First-principles data

compound & symmetry & method & r2SCAN E$_{g}$ w/o SOC [eV] \\
\hline
TlBeScS3 & Cmcm & DFT (r2SCAN) & 2.06 \\